Relaxed structures from a DFT study of Cl2 adsorbed on fluorinated bixbyite In2O3(111), with 3.4 bridging F per nm²

They can include metastable forms and reference structures, such as a clean host or a free molecule. Learned potentials proposed many of the starting structures, and made any amorphous part.

A slab (Cl2F12In48O66), relaxed in r2SCAN+rVV10 with the first 43 atoms held:
128
Lattice="14.3236 0 0 -7.1618 12.4046 0 0 0 26" pbc="T T F"
F 4.151 0.143 5.001
F 12.12 3.526 5
F 5.206 8.733 5
F -0.077 6.39 5.285
F 1.662 9.144 5.285
F -1.592 9.274 5.285
O 3.451 6.006 5.653
O -3.689 6.41 5.653
O 0.231 12.391 5.653
O 8.844 3.03 5.839
O 5.36 3.228 5.839
O 7.274 6.145 5.839
O 10.521 0.148 5.889
O 2.026 3.216 5.889
O 8.93 9.039 5.889
In -1.907 5.341 6.19
In 3.485 8.084 6.189
In -1.586 11.382 6.19
In 3.672 1.929 6.34
In 7.034 1.99 6.258
In 10.812 2.217 6.339
In 9.079 5.097 6.258
In 5.365 5.315 6.258
In 6.994 8.256 6.339
In -0.003 8.269 6.433
In 1.715 5.209 6.535
In -3.512 8.311 6.535
In 1.789 11.287 6.535
In 0.351 2.24 6.654
In -5.401 10.977 6.654
In 5.042 11.591 6.654
O 1.878 0.639 6.799
O 12.827 1.309 6.797
O 6.772 10.455 6.797
O -0.246 4.362 7.107
O 3.502 10.012 7.106
O -3.265 10.432 7.107
O 5.278 0.785 7.202
O 11.001 4.179 7.202
O 5.2 7.438 7.201
O -1.668 7.31 7.318
O 1.661 7.307 7.317
O -0.001 10.191 7.318
O 7.307 2.245 8.332
O 5.448 4.942 8.328
O 8.713 5.207 8.327
O 10.551 1.844 8.535
O 3.479 2.34 8.539
O 7.447 8.218 8.536
O 1.934 4.871 8.71
O -3.912 8.291 8.707
O 1.969 11.647 8.706
O 0.294 2.022 8.835
O -5.561 11.135 8.833
O 5.261 11.65 8.834
In 2.059 0.865 9.149
In 5.418 1.287 9.21
In 12.538 1.352 9.151
In 10.492 4.05 9.207
In 5.571 7.065 9.204
In 6.88 10.184 9.153
In -0.002 4.141 9.316
In -3.579 10.33 9.313
In 3.573 10.338 9.31
In 7.157 4.133 9.368
In 8.756 1.205 9.465
In 3.822 4.215 9.47
In 1.779 6.919 9.472
In 8.899 6.981 9.463
In -2.064 7.394 9.474
In 0.271 10.489 9.47
O -0.304 6.242 9.79
O 1.895 9.03 9.779
O -1.605 9.535 9.791
O -1.927 3.392 9.924
O 5.181 9.04 9.931
O -3.262 12.371 9.931
O 6.874 0.046 10.129
O 10.827 5.935 10.116
O 3.773 6.418 10.113
O 5.587 3.046 10.383
O 8.883 3.327 10.381
O 6.996 6.032 10.38
O 1.662 0.96 11.293
O 12.651 0.959 11.299
O 7.164 10.48 11.297
O 9.119 0.845 11.466
O 0.25 3.929 11.53
O 3.315 4.088 11.482
O 9.022 7.481 11.468
O -3.888 10.213 11.519
O 3.624 10.662 11.515
O 1.513 6.96 11.766
O -1.878 7.623 11.811
O 0.377 10.204 11.827
In -0.355 6.037 11.993
In 2.109 9.078 11.964
In -1.763 9.682 11.981
In -1.721 3.057 12.09
In 5.362 9.404 12.098
In -3.661 12.344 12.097
In 7.157 12.402 12.164
In 7.33 0.006 12.323
In 3.522 6.067 12.293
In 10.637 6.342 12.317
In 10.834 0.18 12.445
In 1.888 2.904 12.429
In 8.74 9.299 12.444
In 8.956 2.955 12.462
In 5.237 3.164 12.465
In 7.278 6.285 12.46
O -2.06 5.041 12.706
O 3.792 8.133 12.753
O -1.776 11.62 12.753
O 7.049 2.113 12.876
O 8.95 5.051 12.878
O 5.461 5.238 12.874
O 3.662 1.84 13.004
O 10.884 2.248 13.014
O 6.917 8.307 13.008
F 0.07 1.872 13.334
F -5.561 11.411 13.327
F 5.497 11.507 13.325
F -4.141 8.146 13.648
F 1.949 11.915 13.642
F 2.174 4.761 13.685
Cl 0.381 6.139 14.704
Cl -1.183 7.302 15.265

A slab (Cl2F12In48O66), relaxed in r2SCAN+rVV10 with the first 43 atoms held:
128
Lattice="14.3236 0 0 -7.1618 12.4046 0 0 0 26" pbc="T T F"
F 4.151 0.143 5.001
F 12.12 3.526 5
F 5.206 8.733 5
F -0.077 6.39 5.285
F 1.662 9.144 5.285
F -1.592 9.274 5.285
O 3.451 6.006 5.653
O -3.689 6.41 5.653
O 0.231 12.391 5.653
O 8.844 3.03 5.839
O 5.36 3.228 5.839
O 7.274 6.145 5.839
O 10.521 0.148 5.889
O 2.026 3.216 5.889
O 8.93 9.039 5.889
In -1.907 5.341 6.19
In 3.485 8.084 6.189
In -1.586 11.382 6.19
In 3.672 1.929 6.34
In 7.034 1.99 6.258
In 10.812 2.217 6.339
In 9.079 5.097 6.258
In 5.365 5.315 6.258
In 6.994 8.256 6.339
In -0.003 8.269 6.433
In 1.715 5.209 6.535
In -3.512 8.311 6.535
In 1.789 11.287 6.535
In 0.351 2.24 6.654
In -5.401 10.977 6.654
In 5.042 11.591 6.654
O 1.878 0.639 6.799
O 12.827 1.309 6.797
O 6.772 10.455 6.797
O -0.246 4.362 7.107
O 3.502 10.012 7.106
O -3.265 10.432 7.107
O 5.278 0.785 7.202
O 11.001 4.179 7.202
O 5.2 7.438 7.201
O -1.668 7.31 7.318
O 1.661 7.307 7.317
O -0.001 10.191 7.318
O 7.312 2.251 8.327
O 5.467 4.962 8.338
O 8.715 5.227 8.333
O 10.544 1.834 8.53
O 3.487 2.348 8.533
O 7.456 8.219 8.561
O 1.943 4.874 8.705
O -3.918 8.286 8.722
O 1.963 11.641 8.706
O 0.291 2.026 8.828
O -5.566 11.141 8.832
O 5.254 11.65 8.83
In 2.061 0.876 9.15
In 12.538 1.353 9.142
In 6.874 10.192 9.148
In 5.417 1.292 9.21
In 10.478 4.014 9.188
In 5.583 7.07 9.212
In 0 4.143 9.314
In -3.584 10.337 9.319
In 3.562 10.333 9.308
In 7.171 4.144 9.369
In 8.743 1.194 9.465
In 3.833 4.223 9.463
In 1.788 6.917 9.473
In 8.907 6.996 9.529
In -2.055 7.399 9.462
In 0.262 10.485 9.473
O -0.292 6.242 9.783
O 1.887 9.023 9.789
O -1.613 9.547 9.785
O -1.932 3.391 9.93
O 5.175 9.045 9.92
O -3.268 12.381 9.932
O 6.873 0.048 10.121
O 10.819 5.897 10.072
O 3.78 6.426 10.125
O 5.609 3.053 10.379
O 8.881 3.315 10.385
O 7.051 6.066 10.402
O 12.636 0.949 11.278
O 1.652 0.998 11.278
O 7.146 10.497 11.294
O 9.11 0.829 11.468
O 0.261 3.941 11.509
O 3.343 4.084 11.465
O -3.908 10.213 11.511
O 3.605 10.655 11.511
O 9.147 7.479 11.624
O -1.929 7.576 11.703
O 1.501 6.96 11.795
O 0.351 10.191 11.82
In -0.342 6.05 11.993
In 2.083 9.076 11.983
In -1.79 9.658 11.985
In -0.013 0.026 12.145
In -1.687 3.025 12.092
In 5.325 9.399 12.084
In -3.677 12.348 12.104
In 10.677 6.147 12.201
In 3.51 6.051 12.319
In 0.148 12.391 12.322
In 10.829 0.168 12.446
In 1.9 2.934 12.431
In 8.945 2.902 12.461
In 5.237 3.157 12.459
In 7.291 6.271 12.494
In 8.679 9.369 12.452
O -1.792 11.615 12.732
O -1.992 5.01 12.759
O 3.766 8.129 12.762
O 7.037 2.09 12.881
O 8.961 5 12.872
O 5.474 5.228 12.876
O 6.878 8.29 12.938
O 3.658 1.845 13.005
O 10.892 2.241 13
F 0.017 1.909 13.31
F -5.574 11.526 13.296
F 5.483 11.517 13.313
F 2.172 4.768 13.63
F 1.941 11.895 13.635
F -4.585 8.904 14.181
Cl -2.487 8.365 14.526
Cl -0.5 7.729 14.646

A slab (Cl2F12In48O66), relaxed in r2SCAN+rVV10 with the first 43 atoms held:
128
Lattice="14.3236 0 0 -7.1618 12.4046 0 0 0 26" pbc="T T F"
F 4.151 0.143 5.001
F 12.12 3.526 5
F 5.206 8.733 5
F -0.077 6.39 5.285
F 1.662 9.144 5.285
F -1.592 9.274 5.285
O 3.451 6.006 5.653
O -3.689 6.41 5.653
O 0.231 12.391 5.653
O 8.844 3.03 5.839
O 5.36 3.228 5.839
O 7.274 6.145 5.839
O 10.521 0.148 5.889
O 2.026 3.216 5.889
O 8.93 9.039 5.889
In -1.907 5.341 6.19
In 3.485 8.084 6.189
In -1.586 11.382 6.19
In 3.672 1.929 6.34
In 7.034 1.99 6.258
In 10.812 2.217 6.339
In 9.079 5.097 6.258
In 5.365 5.315 6.258
In 6.994 8.256 6.339
In -0.003 8.269 6.433
In 1.715 5.209 6.535
In -3.512 8.311 6.535
In 1.789 11.287 6.535
In 0.351 2.24 6.654
In -5.401 10.977 6.654
In 5.042 11.591 6.654
O 1.878 0.639 6.799
O 12.827 1.309 6.797
O 6.772 10.455 6.797
O -0.246 4.362 7.107
O 3.502 10.012 7.106
O -3.265 10.432 7.107
O 5.278 0.785 7.202
O 11.001 4.179 7.202
O 5.2 7.438 7.201
O -1.668 7.31 7.318
O 1.661 7.307 7.317
O -0.001 10.191 7.318
O 7.314 2.242 8.329
O 5.453 4.942 8.326
O 8.719 5.207 8.328
O 10.555 1.846 8.537
O 3.48 2.338 8.535
O 7.446 8.219 8.535
O 1.934 4.872 8.707
O -3.914 8.289 8.707
O 1.971 11.646 8.707
O 0.292 2.023 8.836
O -5.562 11.138 8.834
O 5.26 11.65 8.835
In 2.06 0.868 9.154
In 5.421 1.284 9.209
In 12.538 1.352 9.156
In 10.494 4.048 9.208
In 5.568 7.064 9.206
In 6.879 10.184 9.153
In -0.001 4.14 9.313
In -3.582 10.333 9.311
In 3.573 10.336 9.314
In 7.16 4.131 9.367
In 8.758 1.203 9.467
In 3.826 4.215 9.459
In 1.788 6.92 9.472
In 8.896 6.98 9.463
In -2.067 7.398 9.47
In 0.275 10.487 9.471
O -0.303 6.246 9.779
O 1.896 9.028 9.788
O -1.606 9.54 9.784
O -1.928 3.398 9.94
O 5.181 9.039 9.931
O -3.262 12.373 9.932
O 6.879 0.044 10.129
O 10.835 5.928 10.128
O 3.773 6.416 10.119
O 5.6 3.039 10.379
O 8.886 3.324 10.381
O 6.997 6.03 10.378
O 1.661 0.967 11.298
O 12.651 0.96 11.3
O 7.161 10.48 11.298
O 9.124 0.843 11.469
O 0.247 3.94 11.528
O 3.328 4.071 11.458
O 9.018 7.482 11.463
O -3.891 10.216 11.517
O 3.625 10.656 11.521
O 1.512 6.958 11.771
O -1.888 7.625 11.793
O 0.376 10.201 11.828
In -0.349 6.044 11.964
In 2.106 9.071 11.982
In -1.766 9.686 11.97
In -1.71 3.061 12.105
In 5.36 9.397 12.098
In -3.662 12.349 12.099
In 14.32 0 12.164
In 7.332 0.004 12.323
In 3.507 6.044 12.312
In 10.635 6.347 12.315
In 10.84 0.179 12.445
In 1.897 2.924 12.442
In 8.738 9.299 12.442
In 8.957 2.954 12.461
In 5.238 3.16 12.458
In 7.275 6.282 12.458
O -1.777 11.62 12.749
O -2.035 5.06 12.779
O 3.794 8.124 12.759
O 7.052 2.11 12.877
O 8.956 5.051 12.875
O 5.463 5.231 12.872
O 3.666 1.839 13.009
O 10.889 2.255 13.012
O 6.918 8.305 13.01
F 0.056 1.887 13.329
F -5.564 11.411 13.327
F 5.498 11.516 13.33
F 2.209 4.744 13.647
F -4.134 8.139 13.637
F 1.956 11.91 13.645
Cl -0.387 6.506 14.683
Cl 1.159 7.727 15.115

A slab (Cl2F12In48O66), relaxed in r2SCAN+rVV10 with the first 43 atoms held:
128
Lattice="14.3236 0 0 -7.1618 12.4046 0 0 0 26" pbc="T T F"
F 4.151 0.143 5.001
F 12.12 3.526 5
F 5.206 8.733 5
F -0.077 6.39 5.285
F 1.662 9.144 5.285
F -1.592 9.274 5.285
O 3.451 6.006 5.653
O -3.689 6.41 5.653
O 0.231 12.391 5.653
O 8.844 3.03 5.839
O 5.36 3.228 5.839
O 7.274 6.145 5.839
O 10.521 0.148 5.889
O 2.026 3.216 5.889
O 8.93 9.039 5.889
In -1.907 5.341 6.19
In 3.485 8.084 6.189
In -1.586 11.382 6.19
In 3.672 1.929 6.34
In 7.034 1.99 6.258
In 10.812 2.217 6.339
In 9.079 5.097 6.258
In 5.365 5.315 6.258
In 6.994 8.256 6.339
In -0.003 8.269 6.433
In 1.715 5.209 6.535
In -3.512 8.311 6.535
In 1.789 11.287 6.535
In 0.351 2.24 6.654
In -5.401 10.977 6.654
In 5.042 11.591 6.654
O 1.878 0.639 6.799
O 12.827 1.309 6.797
O 6.772 10.455 6.797
O -0.246 4.362 7.107
O 3.502 10.012 7.106
O -3.265 10.432 7.107
O 5.278 0.785 7.202
O 11.001 4.179 7.202
O 5.2 7.438 7.201
O -1.668 7.31 7.318
O 1.661 7.307 7.317
O -0.001 10.191 7.318
O 7.312 2.249 8.327
O 5.448 4.947 8.329
O 8.715 5.21 8.327
O 10.553 1.844 8.536
O 3.48 2.34 8.536
O 7.444 8.218 8.537
O 1.936 4.873 8.707
O -3.915 8.29 8.707
O 1.972 11.644 8.708
O 0.293 2.021 8.835
O -5.561 11.137 8.835
O 5.26 11.648 8.835
In 2.06 0.867 9.154
In 5.419 1.289 9.207
In 12.538 1.351 9.155
In 10.493 4.047 9.206
In 5.564 7.064 9.207
In 6.88 10.184 9.153
In 0 4.138 9.312
In -3.579 10.333 9.312
In 3.572 10.334 9.315
In 7.159 4.135 9.367
In 8.755 1.204 9.464
In 3.824 4.216 9.465
In 1.783 6.92 9.472
In 8.896 6.982 9.465
In -2.065 7.398 9.469
In 0.273 10.491 9.473
O -0.298 6.245 9.782
O 1.898 9.022 9.79
O -1.607 9.541 9.782
O -1.927 3.395 9.934
O 5.181 9.038 9.934
O -3.261 12.374 9.932
O 6.879 0.056 10.123
O 10.831 5.928 10.119
O 3.765 6.422 10.129
O 5.598 3.044 10.38
O 8.884 3.326 10.38
O 6.996 6.034 10.381
O 1.664 0.964 11.3
O 12.654 0.957 11.299
O 7.165 10.477 11.299
O 9.127 0.846 11.466
O 0.254 3.931 11.519
O 3.33 4.075 11.467
O 9.024 7.479 11.472
O -3.886 10.218 11.518
O 3.626 10.655 11.524
O 1.493 6.964 11.805
O -1.891 7.621 11.773
O 0.376 10.222 11.795
In -0.354 6.039 11.969
In 2.102 9.083 11.984
In -1.757 9.685 11.974
In -1.705 3.061 12.1
In 5.365 9.395 12.099
In -3.657 12.35 12.098
In 7.161 12.402 12.164
In 7.331 0.01 12.315
In 3.502 6.046 12.319
In 10.645 6.337 12.306
In 10.843 0.182 12.441
In 1.897 2.922 12.443
In 8.749 9.299 12.443
In 8.96 2.954 12.459
In 5.24 3.163 12.46
In 7.279 6.282 12.461
O -2.018 5.061 12.755
O 3.797 8.125 12.766
O -1.774 11.623 12.752
O 7.054 2.113 12.876
O 8.962 5.051 12.876
O 5.464 5.235 12.878
O 3.668 1.841 13.011
O 10.894 2.257 13.008
O 6.928 8.307 13.016
F 0.059 1.883 13.329
F -5.563 11.406 13.331
F 5.5 11.512 13.33
F 2.176 4.758 13.642
F -4.083 8.149 13.634
F 1.959 11.912 13.642
Cl -0.66 8.315 14.7
Cl 1.317 8.629 14.807
